Computed values

| Crystal | Space group | System | Method | Remark | Result |
|---|---|---|---|---|---|
| AlN | - | oxygen interstitial defect, charge -2, atom: O with 3 Al at 1.79 Å, part of the defect | r2SCAN ΔSCF | such values missed their lab check | O 1s core-level binding energy shift relative to substitutional O on the N site in charge state +1 -5.55 eV; initial-state component of the O 1s XPS chemical shift, referenced to oxygen substituting for nitrogen in the +1 charge state -5.91 eV; final-state contribution to the O 1s core-level shift relative to O on the N site in charge state +1 0.36 eV |
| polar orthorhombic (Pca21) ZrO2 with Nb on 12.5% of the cation sites and compensating vacancies on 3.12% of the cation sites | - | stress-free, one quasi-random Zr27Nb4O64 cell, single domain, axis 1 the long one and 3 along the polarization as counted from fluorite | r2SCAN+rVV10 | not checked against measurements | 33 component of the piezoelectric strain tensor d -4.2 pm/V; 31 component of the piezoelectric strain tensor d -6.9 pm/V; 32 component of the piezoelectric strain tensor d -5.5 pm/V; 15 component of the piezoelectric strain tensor d -4.7 pm/V; 24 component of the piezoelectric strain tensor d 6.1 pm/V; film piezoelectric modulus d33,f under substrate clamping, along c -7.29 pm/V |
| decomposition of adsorbed SiCl3OCH(CH2N(CH3)2)(CH3) to adsorbed SiCl2OCH(CH2N(CH3)2)(CH3) and an adsorbed chlorine atom on the silicon-terminated (111) surface of NiSi2 | - | - | r2SCAN+rVV10//rev-vdW-DF2 | the same calculation in rev-vdW-DF2 missed its lab check | activation barrier relative to the adsorbed reactant 0.71 eV; transition-state energy relative to the gas-phase reactant -0.58 eV |
| a-InGaZnO4 at a low density of 4.75 g/cm³ | - | Zn atom (bonded to 3 O at 1.87 to 1.95 Å), defect-free, quenched sample 4 | HSE06 on r2SCAN geometries | such values missed their lab check; a learned potential made the glass | nuclear quadrupole coupling constant C_Q of ⁶⁷Zn 49.3 MHz |
| Ni(111) surface with a 2,4-pentanedionate adlayer | - | 1.32 nm² cell, acac: acetylacetonate | RPBE//rev-vdW-DF2 | not checked against measurements | coverage-dependent average formation energy per adsorbate, θ = 0.8 nm⁻², relative to CH4, H2O and H2 in the gas phase 6.89 eV; coverage-dependent average formation energy per adsorbate, θ = 1.5 nm⁻², relative to CH4, H2O and H2 in the gas phase 6.97 eV; coverage-dependent average formation energy per adsorbate, θ = 2.3 nm⁻², relative to CH4, H2O and H2 in the gas phase 7.08 eV; coverage-dependent average formation energy per adsorbate, θ = 3.0 nm⁻², relative to CH4, H2O and H2 in the gas phase 7.23 eV; coverage-dependent average formation energy per adsorbate, θ = 3.8 nm⁻², relative to CH4, H2O and H2 in the gas phase 7.50 eV; coverage-dependent average formation energy per adsorbate, θ = 4.5 nm⁻², relative to CH4, H2O and H2 in the gas phase 7.83 eV |
| gaseous MoPhCl5⁺ | - | doublet, rearranged, cation of: pentachloro(phenyl)molybdenum | ωB97X-D3(BJ) | - | Hirshfeld charge on Mo 0.69 e; least positive Hirshfeld partial charge among the chlorine atoms -0.01 e; most positive stockholder (Hirshfeld) charge of any Cl atom 0.10 e; Hirshfeld ρs(Mo) 0.77; minimum Cl atomic spin population (Hirshfeld) 0.00; maximum Hirshfeld spin population on a single Cl atom 0.08 |
| monoclinic HfO2 | - | complex formed by a nitrogen interstitial defect and a hydrogen interstitial defect, charge +1, spin 1/2, about C1 symmetry, nucleus: O with 3 Hf at 2.05 to 2.16 Å, 2.4 Å from the atom with the most spin | HSE06 | this charge is never the stable one | a_iso(¹⁷O) -22.3 MHz; ¹⁷O dipolar hyperfine coupling T (A∥ = a_iso + 2T) -16.4 MHz; ¹⁷O quadrupolar coupling constant CQ 0.63 MHz; η 0.68; Voronoi atomic spin population ρ 0.093 electrons; l = 0 projected spin population in the atom's PAW sphere 0.003 electrons |
| breaking of the Ge-O bond in a cluster model of SiGe oxide, Ge(OH)3-OSiH3, on reaction with NH3 in the aqueous phase | - | 3 further explicit waters, etchant at 1 mol/L, associative path | LC-ωPBE-D3(BJ)/SMD//B3LYP-D4 | this method missed its lab check; in ωB97M-V/SMD it lies below a neighboring minimum, so is no barrier from that side | ΔG_TS4 relative to the sum of the isolated reactants (Ge-O scission, T = 25 °C) 52.2 kJ mol⁻¹ |
| an adatom of Au on free-standing monolayer arsenene (buckled honeycomb) | - | - | HSE06 | - | q at EF = E_VBM + Eg/2 0.00 e; upper end of the range of stable charges 1 e; lower limit of the stable charge-state range -1 e |
| the gas-phase dissociative ionization e⁻ + AlMe3(OMe2) → AlMe3 + Me2O⁺ + 2 e⁻ | - | - | CCSD(T)//ωB97X-D3(BJ) | not checked against measurements | thermodynamic energy threshold E_thr at 0 K 10.80 eV |
| Ru substituting for Al at the coincidence interface of RuAl(110) with Ta-terminated WC-type TaN(0001) | - | one antisite atom per 1.51 nm², matched at 6:10 surface cells, rotated by 24.7°, TaN strained by 1.6% and -0.5% | PBEsol | not checked against measurements; an idealized interface, with no sites tried inside the TaN | solute segregation energy to the energetically preferred site from a substitutional site in bulk RuAl (negative if bound) -1.07 eV |
| the gas-phase dissociation GeHMe2Cl → GeMe2Cl + H | - | - | PBE0-D3(BJ)//ωB97X-D3(BJ) | not checked against measurements | dissociation energy at 0 K 3.39 eV |
| GaN | - | substitutional chromium impurity at the gallium site, in its lowest form at each charge | HSEsol | not checked against measurements | lowest principal value of the force dipole tensor at defect charge q = 0 (positive when it dilates the crystal) -1.3 eV; intermediate principal elastic dipole component, charge 0 (sign convention: positive = expansive) 0.3 eV; largest principal value of the elastic dipole tensor in charge state 0 (positive for lattice expansion) 5.3 eV |
| gaseous MnCl2 | - | name: manganese dichloride | ωB97M-V//ωB97X-D3(BJ) | spin-contaminated | change in cation energy upon geometry optimization from the neutral structure -0.33 eV |
| cyclo[CH2CH2CH2CH2CHCH] adsorbed on Si-terminated C54-TiSi2(111) | - | - | r2SCAN+rVV10//rev-vdW-DF2 | the same calculation in rev-vdW-DF2 missed its lab check | adsorption energy E_ads (negative = bound) -0.91 eV; energy of formation from CH4(g) and H2(g) 5.00 eV |
| amorphous InGaZnO_x (In/Ga/Zn molar ratio 1/1/4) | - | Zn atom (bonded to 4 O; 3.95 Å from the defect) at interstitial H (charge -1; as H on metal; nearest metals Zn at 1.7 Å, In at 1.9 Å, Zn at 2.5 Å, In at 2.9 Å and Zn at 3.2 Å) | HSE06 on r2SCAN geometries | such values missed their lab check; a learned potential made the glass; usually not the lowest form at this charge | nuclear quadrupole coupling constant C_Q of ⁶⁷Zn 23.0 MHz |
| atomic B adsorbed on Ru(10-11) | - | - | r2SCAN+rVV10//rev-vdW-DF2 | the same calculation in rev-vdW-DF2 missed its lab check | energy of formation from BH3(g) and H2(g) -2.43 eV |
| the gas-phase silylation Ir(acac)(CO)2 + SiH4 → Ir(SiH3)(CO)2 + Hacac | - | Hacac: acetylacetone (enol), acac: acetylacetonate | r2SCAN-D4//ωB97X-D3(BJ) | not checked against measurements | TS enthalpy at 298 K relative to separated reactants (singlet pathway, step 1 of 2) 52.3 kJ mol⁻¹ |
| polar Pca2₁ Hf0.5Zr0.5O2 containing Sc on 18.8% of cation sites together with compensating O-site vacancies on 4.69% of O sites | - | stress-free, one quasi-random Hf13Zr13Sc6O61 cell, single domain, axis 1 the long one and 3 along the polarization as counted from fluorite | r2SCAN+rVV10 | not checked against measurements; the polar phase is strongly distorted; a more distorted form of the stress-free polar phase is lower; uncertain, as one strain is very soft | 31 component of the piezoelectric strain tensor d 4.7 pm/V; 32 component of the piezoelectric strain tensor d -3.5 pm/V; 15 component of the piezoelectric strain tensor d 7.0 pm/V; 24 component of the piezoelectric strain tensor d 13.9 pm/V |
| Si | - | complex formed by a hydrogen interstitial defect and a substitutional palladium impurity, net spin 0 μB at charge +1 and 1 μB at charge 0 | HISS | such values missed their lab check | emission FWHM at 0 K for electron capture in charge state +1 0.09 eV; free-to-bound emission linewidth at 0 K (hole capture in charge state 0) 0.12 eV |
| surface-bound SiH3F on IrSi (011) in the b < a < c axis setting, Si-terminated | - | - | RPBE//rev-vdW-DF2 | the same calculation in rev-vdW-DF2 missed its lab check; some starts fell apart, so it may be short-lived | adsorption energy E_ads (negative = bound) 0.15 eV; formation energy taking HF(g), SiH4(g) and H2(g) as reference states -0.83 eV |
| polar orthorhombic (space group No. 29) Hf0.5Zr0.5O2 with Sn on 6.25% of cation sites and uncompensated V_O on 3.12% of the O sublattice | - | stress-free, one quasi-random Hf15Zr15Sn2O62 cell, uniform polarization reversal with the polar and spacer layers swapping roles | HSE06 on r2SCAN+rVV10 geometries | - | theoretical bandgap (at the transition state) 3.57 eV |
| bare NiAl(110) | - | surface Ni atom (bonded to 6 Al and 4 Ni, and to Si of the adsorbate; 0.1 Å below the adsorbate-free surface's top heavy atom; one of 2 alike) beside intact adsorbed SiF2, coverage 1.08 per nm² | RPBE ΔSCF on r2SCAN+rVV10 geometries | its lab check passed, but had no case like this | binding energy Eb of the nickel 2p3/2 level with respect to the Fermi energy after calibration to one experimental line 853.15 eV; EB(Ni 2p3/2) − EB(substrate Ni 2p3/2) 0.28 eV |
| isolated neutral Na–Fe atom pair | - | lowest electronic state found, positive if the Fe end is positive | scalar-relativistic r2SCAN | - | μ at 0.15 Å separation 0.58 D; μ at 0.2 Å separation 1.34 D; μ at 0.25 Å separation 1.60 D; μ at 0.3 Å separation 1.17 D; μ at 0.35 Å separation 3.10 D; μ at 0.4 Å separation 2.49 D |
| the aqueous cleavage of the Zn-O bond of Zn(OH)(H2O)2-OZn(OH)(H2O)2 (a cluster model of an oxide of In, Ga, Zn or Sn, such as IGZO or ITO) by H2O2 (keeping its O-O bond) | - | 3 further explicit waters, etchant at 1 mol/L, a path on which the metal first binds the new group | ωB97M-V/C-PCM//B3LYP-D4 | this method missed its lab check; includes the metal's uptake of water; the metal may hold too few waters; forms with a further bridge, which can be much lower, were left out | relative Gibbs energy of the pre-reactive complex (25 °C, separated reactants as zero) -16.8 kJ mol⁻¹; Gibbs energy change at 25 °C on going from the separated reactants to transition state 1 (Zn-O formation accompanied by 2 H transfers) 2.0 kJ mol⁻¹; Gibbs energy with respect to the infinitely separated reactants of the intermediate with the bond intact and a new group other than water coordinated to the metal at 25 °C -9.1 kJ mol⁻¹; free energy of the second transition state (Zn–O bond breaking) relative to the isolated reactants at 25 °C 11.1 kJ mol⁻¹; relative free energy of the product complex (PC) at 25 °C, with the sum of the isolated reactants set to zero 6.8 kJ mol⁻¹ |
| porous methylated silica glass (SiCOH) containing two CH3 groups per three Si (modeled by Si27C18O45H54) | - | one NH3 molecule, at one cell's bottleneck, centred 2.45 Å from the nearest atom of the undisturbed glass, closest contact H to H 2.29 Å, at the transition state | r2SCAN+rVV10 | the glass is a bond-switching model; the top is approximate, as no saddle converged | harmonic wavenumber ν̃ of the highest-frequency guest mode in a rigid glass matrix 3570 cm^-1; guest harm. vib. freq. (2nd highest, glass fixed) 3550 cm^-1; 3rd largest harmonic wavenumber of the guest species with the host immobilized 3440 cm^-1; 4th largest harmonic wavenumber of the guest species with the host immobilized 1650 cm^-1; 5th largest harmonic wavenumber of the guest species with the host immobilized 1650 cm^-1; 6th largest harmonic wavenumber of the guest species with the host immobilized 1060 cm^-1 |
| Al3Sc | Pm-3m | free-standing 1.31 nm diameter [111] nanowire, 56 atoms per repeat, as Al42Sc14, 300 K, current along the wire | PBEsol on rescaled r2SCAN geometries | not checked against measurements | ballistic conductance at -0.2 eV relative to the Fermi level 4.37 G₀; ballistic conductance at -0.1 eV relative to the Fermi level 4.37 G₀; ballistic conductance at +0.1 eV relative to the Fermi level 3.04 G₀; ballistic conductance at +0.2 eV relative to the Fermi level 2.23 G₀ |
| gas-phase electron-impact dissociative ionization Ir(CO)(PH3) + e⁻ → CO⁺ + Ir(PH3) + 2e⁻ | - | - | CCSD(T)//ωB97X-D3(BJ) | not checked against measurements | thermodynamic energy threshold E_thr at 0 K 16.29 eV |
| Ni2GeP | Pbcm | r2SCAN structure, axes c < b < a | r2SCAN + SOC | - | Sharvin conductance per unit area through the (111) plane 0.711 ×10¹⁵ S/m² |
| O vacancy near the interface of the (001) face of monoclinic HfO2 on amorphous SiO2 | - | 6.0 Å into the amorphous SiO2 from interface 1, total charge 0, reaction: Si-Si + a free H atom → Si• + H-Si, or a bridge of H | r2SCAN | one path at one site in one model; only H's modes are counted; not checked against measurements | ΔE_ZPE‡ (forward, H) 0.010 eV; forward-barrier shift from zero-point motion with deuterium 0.007 eV; ΔZPE‡_rev (H) -0.194 eV; ZPE(transition state) − ZPE(final state) for deuterium -0.137 eV; ZPE(final state) − ZPE(initial state), H isotope 0.204 eV; reaction-energy shift from zero-point motion for ²H 0.144 eV |
| near-interface oxygen vacancy in a-SiO2/a-InGaZnO4 | - | 1.3 Å into the amorphous InGaZnO4 from interface 1, total charge 0, reaction: the O vacancy + H2 → 2 H on its cations | r2SCAN | one path at one site in one model; only H's modes are counted, with one too many at the saddle; not checked against measurements | ΔE_ZPE‡ (forward, H) -0.044 eV; forward-barrier shift from zero-point motion with deuterium -0.031 eV; ΔZPE‡_rev (H) -0.034 eV; ZPE(transition state) − ZPE(final state) for deuterium -0.024 eV; ZPE(final state) − ZPE(initial state), H isotope -0.009 eV; reaction-energy shift from zero-point motion for ²H -0.007 eV |
| TaN | P-6m2 | free-standing 0.73 nm thick (11-20) film, 5 atomic layers | PBEsol on rescaled r2SCAN geometries | this method missed its lab check on elements' work functions | work function 4.49 eV |